First-principles data

r²SCAN run on MgY2Te4 [C2/m] finished: calculated bandgap energy = 1.3 eV
r²SCAN run on In₃Al₃PSb₅ [No. 156] finished: cell length a = 4.412 Å, lattice parameter c = 21.85 Å
r²SCAN run on thortveitite-type Sc₂Si₂O₇, Se replacing Sc (Se_{Sc}), 1 in 8 finished: calculated HOMO-LUMO gap = 1.203 eV
PBEsol run on ordered Cd₂Sn₂.₅Ge₀.₅O₈ [No. 2], neutral Cd vacancy (V_{Cd}) (site 2 of 2), 26-atom cell finished: total spin moment per cell = 2 Bohr magnetons, maximum site-projected spin moment = 0.419 Bohr magnetons
r²SCAN run on (101)-oriented Pd₄AuCu surface [No. 123], 10.7 Å film finished: electronic density of states near the Fermi level (within about 0.2 eV) = 1.220 states/eV per atom
PET-OMat-S (machine-learned potential) run on CrIrNi [P21/m] (remark: without LO-TO splitting) finished: ω_max(Γ) = 281 1/cm
LDA run on tetragonal GeP, neutral native P interstitial (Pᵢ), 32-atom cell, P-rich (remark: doubtful: it includes the strain energy of another functional's geometry) finished: formation energy E_f = 1.9 eV
r²SCAN run on Rb₂CuAuCl₆ [No. 139] finished: E_form = -1.3 eV per atom
WC run on YAgZrS4 [Imma] (remark: doubtful: it includes the strain energy of another functional's geometry) finished: E_form = -1.5 eV per atom
MEAM (force field) run on (311)-oriented L12 PtCu₃ surface, 5.5 Å film finished: surface formation energy = 1.7 J/m2
rVV10 run on SnH₂F₂ [No. 4], In replacing Sn (In_{Sn}), 1 in 6 (remark: doubtful: differences from other cells or methods may come from unequal k-meshes, smearings or other settings) finished: maximum site-projected spin moment = 0.191 Bohr magnetons
AM05 run on CaPd3Au2 [R-3m], (0001) surface, 7.0 Å film finished: WF = 3.4 eV
HSE06 run on Cd₄Hg₂Se₅Te [No. 8], neutral Cd vacancy (V_{Cd}) (site 4 of 4), 36-atom cell finished: calculated maximum bandgap in the neighbourhood of the Fermi energy = 0.912 eV, calculated HOMO-LUMO gap = 0.000 eV
r²SCAN+SOC run on CaPdIn [No. 157], Li replacing Pd (Li_{Pd}) (next to 3 Ca and 6 In), 1 in 9 finished: electronic density of states near the Fermi level (within about 0.4 eV) = 0.465 states/eV per atom
OFR2 run on Ca₃WN₃ [No. 176] (remark: doubtful: it includes the strain energy of another functional's geometry) finished: E_form = -1.0 eV per atom
PBEsol run on Ga2GeTe [I-42d], (110) surface, 8.4 Å film finished: ionization potential (IP) = 4.6 eV
r²SCAN run on In₆AlAs₂Sb₅ [No. 8], neutral antisite Sb on the In sublattice (Sb_{In}) (site 5 of 6), 42-atom cell (remark: doubtful) finished: total spin moment per cell = 0.216 Bohr magnetons, maximum site-projected spin moment = 0.034 Bohr magnetons
r²SCAN+SOC run on TaTi₂C₃ [No. 164], B replacing C (B_{C}) (next to 3 Ta and 3 Ti), 1 in 12 finished: substitution energy = 0.6 eV
r²SCAN run on Nb₆Zn₇ [No. 166], W replacing Nb (W_{Nb}) (15-fold site), 1 in 24 finished: cell length a = 5.042 Å, lattice parameter c = 27.23 Å, mean dopant–neighbour distance over the 15 closest atoms = 2.981 Å, ΔV_atom/V_atom = -0.423 %
HSE03 run on MgZnSe2 [P3m1], P substituting for Se (next to 1 Mg and 3 Zn), 1 in 18 finished: calculated maximum bandgap in the neighbourhood of the Fermi energy = 2.174 eV, maximum site-projected spin moment = 0.168 Bohr magnetons
r²SCAN run on ordered In₀.₃₇₅Ga₀.₆₂₅P [No. 38], Si replacing P (Si_{P}) (site 1 of 5), 1 in 16 finished: cell length a = 3.940 Å, lattice constant b = 15.92 Å, lattice parameter c = 11.38 Å, mean dopant–neighbour distance over the 4 closest atoms = 2.475 Å, ΔV_atom/V_atom = 0.421 %
HSE06 run on RbLaSiC₄N₈ [No. 82], neutral C vacancy (V_{C}), 30-atom cell finished: calculated maximum bandgap in the neighbourhood of the Fermi energy = 2.572 eV, calculated HOMO-LUMO gap = 2.572 eV, total spin moment per cell = 2 Bohr magnetons, maximum site-projected spin moment = 0.673 Bohr magnetons
mBEEF run on Ca2CoC2N2 [Ibam], Ga substituting for Co, 1 in 4 finished: electronic density of states near the Fermi level (within about 0.4 eV) = 0.218 states/eV per atom
optB88-vdW run on (101̄0)-oriented Zr₃PdAu₂Zn₃ surface [No. 189], 19.3 Å film finished: electronic density of states near the Fermi level (within about 0.2 eV) = 0.771 states/eV per atom
LDA run on NiV₂Se₆ [No. 12], S replacing Se (S_{Se}) (site 2 of 3), 1 in 18 (remark: doubtful: it includes the strain energy of another functional's geometry) finished: substitution energy = -0.6 eV
PET-OMat-S (machine-learned potential) run on La2Y2Zn3Ga [R3m] finished: GH = 26.53 GPa, modulus of elasticity (Hill average) = 67.61 GPa, highest phonon frequency at q = 0 for the cell used in the calculation = 131.9 1/cm, excess enthalpy over a mechanical mixture of R3̄m La₄Zn₃Ga and R3̄m Y₄Zn₃Ga = 18.06 meV/atom, ν (Hill average) = 0.274, polycrystalline longitudinal elastic wave velocity vl = 3.770 km/s
HSE06 run on Sc₈P₃S₄ [No. 12], neutral S vacancy (V_{S}) (site 3 of 3), 30-atom cell finished: electronic density of states near the Fermi level (within about 0.4 eV) = 0.360 states/eV per atom
PBEsol run on Ca₂YPt₉ [No. 12], Sc replacing Ca (Sc_{Ca}), 1 in 6 finished: electronic density of states near the Fermi level (within about 0.4 eV) = 0.651 states/eV per atom
LDA run on WSTe, sheet (remark: doubtful) finished: EA = 4.8 eV
PBEsol run on Pt5Pd2Zn [I4/mmm], Ir substituting for Pt (next to 8 Pt and 4 Zn), 1 in 25 finished: substitution energy = 0.4 eV
HSE06 run on ordered B₂CSe₀.₂₅S₀.₇₅ [No. 5] finished: photon energy at which the absorption coefficient reaches 10 μm⁻¹ = 5.054 eV, reflectivity R(λ = 589 nm) = 20.93 %, refractive index n (λ = 589 nm) = 2.686, Im(ñ) at 589 nm = 0.001, refractive index n (λ = 193 nm) = 3.830, Im(ñ) at 193 nm = 0.611
HLE17 run on Ga₆AsN₅ [No. 157] finished: conduction-band effective mass = 0.15 m_0